DFT results

formula; case; theory; remark; O vacancy filling energy relative to ½F2 (q = 0 empty, q = +1 filled, E_F at the CBM, negative if exothermic) [eV]; O vacancy filling energy relative to ½F2 (q = +2 empty, q = +1 filled, E_F at the CBM, negative if exothermic) [eV]
F occupying the oxygen site in underdense a-InGaZnO4 (ρ = 4.75 g cm⁻³); O site, original bond lengths 1.82 Å (Ga), 2.15 Å (In), 2.16 Å (In); HISS; "a learned potential made the glass; not checked against measurements; one site in one model"; -4.25; -5.48